Computed values

titanium disilicide (TiSi2) (space group Fddd) (C54 phase, b < a < c, (011)[0-11] shear, all other stress components relaxed) was studied in RPBE, where its true stress in shear at 21% strain equals 18.1 GPa, its true stress in shear at 24.5% strain equals 18.6 GPa, its true stress in shear at 26.2% strain equals 18.1 GPa and its true stress in shear at 28% strain equals 17.0 GPa.
Within r²SCAN, ruthenium (Ru) (space group P63/mmc) (shear plane (0001), shear direction [1-100], remaining stresses zero) is found to have a true stress in shear at 1.4% strain of 2.78 GPa, a true stress in shear at 3.5% strain of 6.85 GPa, a true stress in shear at 7% strain of 12.9 GPa, a true stress in shear at 10.5% strain of 16.9 GPa, a true stress in shear at 12.2% strain of 17.8 GPa and a true stress in shear at 14% strain of 17.5 GPa.
Within GGA-PBEsol, silicon (Si) (space group Fd-3m) (relaxed shear on the (111) plane in the [11-2] direction at a fixed hydrostatic pressure of −2 GPa, stress and strain measured from equilibrium at that pressure) is found to have a true stress in shear at 21% strain of 6.59 GPa, a true stress in shear at 24.5% strain of 6.86 GPa, a true stress in shear at 28% strain of 7.03 GPa, a true stress in shear at 31.5% strain of 6.93 GPa and a true stress in shear at 35% strain of 6.79 GPa.
Au (space group Fm-3m) (in shear on (110) along [1-10], other stresses relaxed) was studied in RPBE (remark: so low a stress is rough, and there may be a later peak), where its true stress in shear at 17.5% strain equals 0.72 GPa, its true stress in shear at 21% strain equals 0.66 GPa and its true stress in shear at 24.5% strain equals 0.52 GPa.
An ordered alloy with Ga on 1 of 8 Al sites in aluminum nitride (AlN) (space group P63mc) (wurtzite, charge-neutral Al7GaN8 supercell, space group P3m1, (10-10)[-12-10] shear, other stress components relaxed) was studied in GGA-PBEsol, where its true stress in shear at 1.4% strain equals 1.67 GPa, its true stress in shear at 3.5% strain equals 4.14 GPa, its true stress in shear at 7% strain equals 8.01 GPa, its true stress in shear at 10.5% strain equals 11.4 GPa, its true stress in shear at 14% strain equals 14.2 GPa and its true stress in shear at 17.5% strain equals 16.1 GPa.
iridium (Ir) (space group Fm-3m) (shear plane (001), shear direction [100], remaining stresses zero) was studied in RPBE, where its true stress in shear at 1.4% strain equals 3.44 GPa, its true stress in shear at 3.5% strain equals 8.47 GPa, its true stress in shear at 7% strain equals 16.1 GPa and its true stress in shear at 10.5% strain equals 21.9 GPa.
Within GGA-PBEsol, Ge (space group Fd-3m) (under a constant hydrostatic pressure of 8 GPa, in shear on (111) along [11-2], other stresses relaxed, stress and strain counted from the hydrostatic state) is found to have a true stress in shear at 1.4% strain of 0.60 GPa, a true stress in shear at 3.5% strain of 1.44 GPa, a true stress in shear at 7% strain of 2.58 GPa, a true stress in shear at 10.5% strain of 3.38 GPa, a true stress in shear at 14% strain of 3.81 GPa and a true stress in shear at 17.5% strain of 4.08 GPa.
Within r²SCAN, lithium tantalate (LiTaO3) (space group R3c) (LiNbO3-type, (01-12)[01-1-1] shear, other stress components relaxed) is found to have a true stress in shear at 1.4% strain of 1.20 GPa, a true stress in shear at 3.5% strain of 2.97 GPa, a true stress in shear at 7% strain of 5.76 GPa, a true stress in shear at 10.5% strain of 8.32 GPa, a true stress in shear at 12.2% strain of 9.55 GPa and a true stress in shear at 14% strain of 10.6 GPa.
InP (space group F-43m) (under a constant hydrostatic tension of 2 GPa, in shear on (111) along [11-2], other stresses relaxed, stress and strain counted from the hydrostatic state) was studied in RPBE, where its true stress in shear at 21% strain equals 3.59 GPa, its true stress in shear at 24.5% strain equals 3.92 GPa, its true stress in shear at 28% strain equals 4.20 GPa, its true stress in shear at 31.5% strain equals 4.42 GPa, its true stress in shear at 35% strain equals 4.61 GPa and its true stress in shear at 38.5% strain equals 4.75 GPa.
An ordered alloy with In on 1 of 6 Ga sites in GaN (space group P63mc) (wurtzite structure, neutral Ga5InN6 cell of symmetry P31m, in shear on (10-10) along [-12-10], other stresses relaxed) was studied in GGA-PBEsol, where its true stress in shear at 1.4% strain equals 1.32 GPa, its true stress in shear at 3.5% strain equals 3.31 GPa, its true stress in shear at 7% strain equals 6.47 GPa, its true stress in shear at 10.5% strain equals 9.38 GPa, its true stress in shear at 14% strain equals 11.9 GPa and its true stress in shear at 17.5% strain equals 14.0 GPa.
strontium titanate (SrTiO3) (space group Pm-3m) (cubic perovskite, (110)[1-10] shear, remaining stress components relaxed) was studied in GGA-PBEsol (remark: in r2SCAN the structure is unstable, or nearly so, even before it's strained), where its true stress in shear at 21% strain equals 20.3 GPa, its true stress in shear at 24.5% strain equals 21.7 GPa, its true stress in shear at 28% strain equals 22.6 GPa, its true stress in shear at 31.5% strain equals 22.9 GPa, its true stress in shear at 35% strain equals 22.7 GPa and its true stress in shear at 38.5% strain equals 22.2 GPa.
Within RPBE, hafnium oxide (HfO2) (space group P21/c) (monoclinic baddeleyite phase, a < b < c, β = 100°, sheared on the (110) plane in the [001] direction, other stresses relaxed to zero) is found to have a true stress in shear at 1.4% strain of 1.05 GPa, a true stress in shear at 3.5% strain of 2.59 GPa, a true stress in shear at 7% strain of 4.92 GPa, a true stress in shear at 8.8% strain of 5.82 GPa, a true stress in shear at 10.5% strain of 6.27 GPa and a true stress in shear at 11.4% strain of 6.17 GPa.
Within r²SCAN, titanium nitride (TiN) (space group Fm-3m) (sheared along [1-10] on the (110) plane with hydrostatic pressure held at 8 GPa, remaining stresses relaxed, stress and strain referenced to the hydrostatically compressed crystal) (remark: past the first instability in r2SCAN) is found to have a true stress in shear at 14% strain of 32.0 GPa, a true stress in shear at 17.5% strain of 35.1 GPa, a true stress in shear at 21% strain of 36.1 GPa, a true stress in shear at 24.5% strain of 35.7 GPa and a true stress in shear at 28% strain of 34.3 GPa.
silicon nitride (Si3N4) (space group P63/m) (β-Si3N4 structure, (11-20)[0001] shear, other stress components relaxed) was studied in GGA-PBEsol, where its true stress in shear at 21% strain equals 17.3 GPa, its true stress in shear at 24.5% strain equals 19.1 GPa, its true stress in shear at 26.2% strain equals 19.5 GPa and its true stress in shear at 27.1% strain equals 19.1 GPa.
cobalt disilicide (CoSi2) (space group Fm-3m) (fluorite, sheared on the (111) plane in the [-1-12] direction, all other stresses relaxed to zero) was studied in r²SCAN (remark: past the first instability in r2SCAN), where its true stress in shear at 35% strain equals 20.1 GPa, its true stress in shear at 38.5% strain equals 21.6 GPa and its true stress in shear at 42% strain equals 21.9 GPa.
Within GGA-PBEsol, Rh (space group Fm-3m) (in shear on (111) along [-1-12], other stresses relaxed) is found to have a true stress in shear at 1.4% strain of 2.17 GPa, a true stress in shear at 3.5% strain of 5.48 GPa, a true stress in shear at 7% strain of 10.9 GPa, a true stress in shear at 10.5% strain of 15.9 GPa, a true stress in shear at 14% strain of 19.8 GPa and a true stress in shear at 17.5% strain of 21.8 GPa.
Within GGA-PBEsol, ZrB2 (space group P6/mmm) (AlB2-type structure, in shear on (10-10) along [-12-10], other stresses relaxed) is found to have a true stress in shear at 1.4% strain of 3.69 GPa, a true stress in shear at 3.5% strain of 9.20 GPa, a true stress in shear at 7% strain of 18.2 GPa, a true stress in shear at 10.5% strain of 26.5 GPa, a true stress in shear at 14% strain of 33.9 GPa and a true stress in shear at 17.5% strain of 39.3 GPa.
Within r²SCAN, magnesium oxide (MgO) (space group Fm-3m) (shear plane (110), shear direction [1-10], remaining stresses zero) is found to have a true stress in shear at 1.4% strain of 1.55 GPa, a true stress in shear at 3.5% strain of 3.84 GPa, a true stress in shear at 7% strain of 7.40 GPa, a true stress in shear at 10.5% strain of 10.4 GPa and a true stress in shear at 14% strain of 12.8 GPa.
Within RPBE, C (space group Fd-3m) (in shear on (110) along [001], other stresses relaxed) is found to have a true stress in shear at 18.6% strain of 81.3 GPa, a true stress in shear at 19.2% strain of 81.7 GPa, a true stress in shear at 19.8% strain of 80.6 GPa and a true stress in shear at 20.1% strain of 79.8 GPa.
Within GGA-PBEsol, molybdenum (Mo) (space group Im-3m) (sheared along [-1-11] on the (112) plane with hydrostatic pressure held at 8 GPa, remaining stresses relaxed, stress and strain referenced to the hydrostatically compressed crystal) is found to have a true stress in shear at 1.4% strain of 2.16 GPa, a true stress in shear at 3.5% strain of 5.23 GPa, a true stress in shear at 7% strain of 9.87 GPa, a true stress in shear at 10.5% strain of 13.9 GPa, a true stress in shear at 14% strain of 16.5 GPa and a true stress in shear at 17.5% strain of 17.5 GPa.
Within r²SCAN, La2O3 (space group P-3m1) (A-type structure, in shear on (11-20) along [0001], other stresses relaxed) (remark: the indices depend on the axes' setting, which may be turned 180° about c from the usual one) is found to have a true stress in shear at 38.5% strain of 5.83 GPa.
Within GGA-PBEsol, HfN (space group Fm-3m) (in shear on (001) along [110], other stresses relaxed) is found to have a true stress in shear at 1.4% strain of 1.79 GPa, a true stress in shear at 3.5% strain of 4.50 GPa, a true stress in shear at 7% strain of 9.03 GPa, a true stress in shear at 10.5% strain of 13.8 GPa, a true stress in shear at 14% strain of 18.5 GPa and a true stress in shear at 17.5% strain of 22.9 GPa.
Within RPBE, GaAs (space group F-43m) (under a constant hydrostatic pressure of 4 GPa, in shear on (111) along [11-2], other stresses relaxed, stress and strain counted from the hydrostatic state) is found to have a true stress in shear at 21% strain of 4.60 GPa, a true stress in shear at 24.5% strain of 4.84 GPa, a true stress in shear at 28% strain of 4.90 GPa, a true stress in shear at 31.5% strain of 4.84 GPa and a true stress in shear at 35% strain of 4.66 GPa.
Within GGA-PBEsol, tantalum nitride (TaN) (space group P-6m2) (WC-type, (11-22)[11-2-3] shear, other stress components relaxed) is found to have a true stress in shear at 1.4% strain of 4.05 GPa, a true stress in shear at 3.5% strain of 10.0 GPa, a true stress in shear at 7% strain of 19.6 GPa, a true stress in shear at 10.5% strain of 28.4 GPa, a true stress in shear at 14% strain of 36.4 GPa and a true stress in shear at 17.5% strain of 43.1 GPa.